First-principles data

orthorhombic OsTeSe (space group Pca21, no. 29) | r²SCAN | E_form -0.18 eV/atom
hexagonal SrAgP (space group P63/mmc, no. 194) | HSE | E_form -0.82 eV/atom
orthorhombic KNaPdAs2 (space group Cmcm, no. 63) | r²SCAN | E_form -0.61 eV/atom
Y4MgCu2Bi (space group I4/mcm) | r²SCAN | E_form -0.47 eV/atom
tetragonal CsLiMnTe2 (space group I-4m2, no. 119) | r²SCAN | E_form -1.11 eV/atom
Y4O4S3 (space group Amm2) | r²SCAN | E_form -3.17 eV/atom
LiYVO4 (space group Pbcm) | r2SCAN+U | E_form -3.01 eV/atom
YIrSn (space group P-62m), no spin | r²SCAN | E_form -0.91 eV/atom
ThZrN2Se (space group P3m1) | r²SCAN | E_form -1.95 eV/atom
tetragonal RhSn4 (space group I41/amd, no. 141) | r²SCAN | E_form -0.15 eV/atom
RbLiS (space group P4/nmm) | GGA-PBE | E_form -1.20 eV/atom
rhombohedral PbMn(BO3)2 (space group R-3, no. 148) | r2SCAN+U | E_form -2.12 eV/atom
rhombohedral La4Cu4O9 (space group R3m, no. 160) | r²SCAN | E_form -2.40 eV/atom
Na2Sn(OH)6 (space group R-3) | r2SCAN+rVV10 | E_form -1.46 eV/atom
tetragonal SrAcCrO4 (space group I4mm, no. 107) | r2SCAN+U | E_form -3.16 eV/atom
tetragonal Li2EuBO4 (space group I-42m, no. 121) | r²SCAN | E_form -2.60 eV/atom
tetragonal W4FeSi2B (space group I4/mcm, no. 140) | r²SCAN | E_form -0.20 eV/atom
tetragonal Na4Pb5Mn2Te9 (space group I4/mmm, no. 139) | r²SCAN | E_form -0.69 eV/atom
Rh2Te (space group Fm-3m) | GGA-PBE | E_form -0.16 eV/atom
LaI3 (space group I4/m) | r²SCAN | E_form -1.75 eV/atom; vs observed: LaI3 (orthorhombic, Cmcm): formation enthalpy = -700 kJ/mol
rhombohedral Bi2TeO6 (space group R-3, no. 148) | r2SCAN+D3 | E_form -1.22 eV/atom
rhombohedral CaEu3MgTe5 (space group R3m, no. 160) | r²SCAN | E_form -1.74 eV/atom
orthorhombic CuZnBS3 (space group C2221, no. 20) | HSE | E_form -0.60 eV/atom
tetragonal Hf3Ir5B2 (space group P4/mbm, no. 127) | r²SCAN | E_form -0.89 eV/atom
monoclinic MnVO4 (space group C2/c, no. 15) | r2SCAN+U | E_form -2.21 eV/atom
rhombohedral ScAl3O6 (space group R3, no. 146) | HSE | E_form -3.24 eV/atom
monoclinic Ra2AgFeS4 (space group P21/m, no. 11) | r2SCAN+rVV10 | E_form -1.43 eV/atom
cubic GeO2 (germania) (space group I4132, no. 214) | GGA-PBE | E_form -1.48 eV/atom; vs observed: GeO2 (phase not stated): formation enthalpy = -536.8 kJ/mol (298 K)
epsilon1-Cu3Ge (space group Pmmn) | r²SCAN | E_form 0.01 eV/atom
orthorhombic LuO(OH) (lutetium oxyhydroxide) (space group Pnma, no. 62) | r2SCANh | E_form -2.84 eV/atom
Cs2NbOBr5 (space group Cmcm) | r²SCAN | E_form -1.79 eV/atom
orthorhombic PaPtGa (space group Pnma, no. 62) | r²SCAN | E_form -0.91 eV/atom